formula & case & theory & remark & core-level Ru 3d5/2 binding energy (from the Fermi level, calibrated to one measured line) [eV] & core-level Ru 3d5/2 binding-energy shift (relative to the substrate's own line) [eV] & initial-state part of the Ru 3d5/2 shift (relative to the substrate's own line) [eV] & final-state (screening) part of the Ru 3d5/2 shift (relative to the substrate's own line) [eV] \\
\hline
bare Ru(0001) & surface Ru atom (bonded to 9 Ru, and to Br of the adsorbate; level with the adsorbate-free surface's top heavy atom) beside intact adsorbed HBr, coverage 0.99 per nm² & r²SCAN ΔSCF on r²SCAN+rVV10 geometries & at best metastable, as a reacted form is lower & 279.71 & -0.29 & -0.25 & -0.04 \\